formula & system & theory & remark & result \\
\hline
unmodified rhodium (111) & ordered monolayer of the alcohol C18H38O (R-OH → RO* + ½ H2, R = octadecyl) & optB88-vdW on rev-vdW-DF2 geometries & this kind of calculation missed its lab check & most favourable monolayer density in terms of energy per molecule (of 4.02, 4.6 and 5.36) 4.02 molecules/nm² \\
unmodified ruthenium (0001) & ordered monolayer of the phosphonic acid C12H27O3P (R-PO(OH)2 → RPO3H* + ½ H2, R = dodecyl) & r2SCAN+rVV10 on rev-vdW-DF2 geometries & this kind of calculation missed its lab check & most favourable monolayer density in terms of energy per molecule (of 3.17, 3.97 and 4.54) 4.54 molecules/nm² \\
clean TiN(100) surface & ordered monolayer of the phosphonic acid C6H2F5O3P (R-PO(OH)2 → RPO3H* + ½ H2, R = pentafluorophenyl) & BEEF-vdW on rev-vdW-DF2 geometries & this kind of calculation missed its lab check & most favourable monolayer density in terms of energy per molecule (of 2.8, 3.2 and 3.74) 3.20 molecules/nm² \\
unmodified iridium (111) & ordered monolayer of the thiol C12H23F3S (R-SH → RS* + ½ H2, R = 12,12,12-trifluorododecyl) & rev-vdW-DF2 & this kind of calculation missed its lab check & most favourable monolayer density in terms of energy per molecule (of 3.14, 3.93 and 4.49) 3.14 molecules/nm² \\
unmodified platinum (111) & ordered monolayer of the phosphonic acid C2H7O3P (R-PO(OH)2 → RPO3H* + ½ H2, R = ethyl) & rev-vdW-DF2 & this kind of calculation missed its lab check; at one density or more, includes a rearrangement of the surface & most favourable monolayer density in terms of energy per molecule (of 3.75, 4.28 and 5) 3.75 molecules/nm² \\
pristine m-HfO2(-111) & ordered monolayer of the phosphonic acid C6H2F5O3P (R-PO(OH)2 → RPO3H* + H*, R = pentafluorophenyl, H* on a surface anion) & r2SCAN+rVV10 on rev-vdW-DF2 geometries & this kind of calculation missed its lab check; at one density or more, protons moved, so the layer isn't quite the equation's product & grafting density σ with the lower energy per molecule (tested at 2.29 and 3.44) 2.29 molecules/nm² \\
clean NiAl(110) surface & ordered monolayer of the amine C10H6F17N (R-NH2 → RNH2*, R = 1H,1H,2H,2H-perfluorodecyl) & optB88-vdW on rev-vdW-DF2 geometries & this kind of calculation missed its lab check & most favourable monolayer density in terms of energy per molecule (of 2.47, 2.89 and 3.46) 2.89 molecules/nm² \\
bare RuAl(110) & ordered monolayer of the thiol C11H25NS (R-SH → RS* + ½ H2, R = 11-aminoundecyl) & BEEF-vdW on rev-vdW-DF2 geometries & this kind of calculation missed its lab check; r2SCAN+rVV10's magnetism here may be an artefact & most favourable monolayer density in terms of energy per molecule (of 3.19, 3.99 and 5.32) 3.99 molecules/nm² \\
clean AlN(10-10) surface & ordered monolayer of the sulfonic acid C10H5F17O3S (R-SO3H → RSO3* + H*, R = 1H,1H,2H,2H-perfluorodecyl, H* on a surface anion) & BEEF-vdW on rev-vdW-DF2 geometries & this kind of calculation missed its lab check & most favourable monolayer density in terms of energy per molecule (of 2.16, 2.59 and 3.24) 3.24 molecules/nm² \\
bare monoclinic WO3(001) & ordered monolayer of the phosphonic acid C6H2F5O3P (R-PO(OH)2 → RPO3H* + H*, R = pentafluorophenyl, H* on a surface anion) & r2SCAN+rVV10 on rev-vdW-DF2 geometries & this kind of calculation missed its lab check; at one density or more, protons moved, so the layer isn't quite the equation's product & grafting density σ with the lower energy per molecule (tested at 1.84 and 3.69) 3.69 molecules/nm² \\
bare Al(111) & ordered monolayer of the alcohol C8H18O (R-OH → RO* + ½ H2, R = octyl) & optB88-vdW on rev-vdW-DF2 geometries & this kind of calculation missed its lab check & most favourable monolayer density in terms of energy per molecule (of 3.63, 4.15 and 4.84) 3.63 molecules/nm² \\
unmodified tantalum (110) & ordered monolayer of the thiol C11H22S (R-SH → RS* + ½ H2, R = undec-10-enyl) & rev-vdW-DF2 & this kind of calculation missed its lab check & most favourable monolayer density in terms of energy per molecule (of 3.72, 4.35 and 5.21) 3.72 molecules/nm² \\
pristine m-ZrO2(001) & ordered monolayer of the phosphonic acid C10H6F17O3P (R-PO(OH)2 → RPO3H* + H*, R = 1H,1H,2H,2H-perfluorodecyl, H* on a surface anion) & rev-vdW-DF2 & this kind of calculation missed its lab check; at one density or more, protons moved, so the layer isn't quite the equation's product; at one density or more, includes a rearrangement of the surface; at one density or more, the reference surface relaxed to a lower form & most favourable monolayer density in terms of energy per molecule (of 1.86, 2.48 and 3.73) 1.86 molecules/nm² \\
unmodified copper (100) & ordered monolayer of the alcohol C10H5F17O (R-OH → RO* + ½ H2, R = 1H,1H,2H,2H-perfluorodecyl) & rev-vdW-DF2 & this kind of calculation missed its lab check & most favourable monolayer density in terms of energy per molecule (of 2.25, 2.63 and 3.16) 2.63 molecules/nm² \\
bare tetragonal SrTiO3(001), TiO2-ended & ordered monolayer of the phosphonic acid C18H39O3P (R-PO(OH)2 → RPO3H* + H*, R = octadecyl, H* on a surface anion) & BEEF-vdW on rev-vdW-DF2 geometries & this kind of calculation missed its lab check & most favourable monolayer density in terms of energy per molecule (of 2.2, 3.3 and 4.95) 3.30 molecules/nm² \\
clean rutile SnO2 (110) surface & ordered monolayer of the carboxylic acid C12H22O2 (R-COOH → RCOO* + H*, R = undec-10-enyl, H* on a surface anion) & r2SCAN+rVV10 on rev-vdW-DF2 geometries & this kind of calculation missed its lab check; sensitive to the slab's thickness; at one density or more, not every molecule is bonded to the surface; at one density or more, protons moved, so the layer isn't quite the equation's product & most favourable monolayer density in terms of energy per molecule (of 2.33, 3.11 and 4.66) 2.33 molecules/nm² \\